{"compound": "CdC12N2H10Br2 (01-1)", "space_group": "P-1", "system": "outermost layer H, subsurface Br, from the bulk band edges", "method": "r2SCAN+rVV10", "ionisation energy [eV]": 5.95}
{"compound": "Y3CuSiS7 (11-20)", "space_group": "P63", "system": "outermost layer Y (out of YS), subsurface Y, S (out of YS) and S, from the bulk band edges", "method": "r2SCAN", "ionisation energy [eV]": 4.27}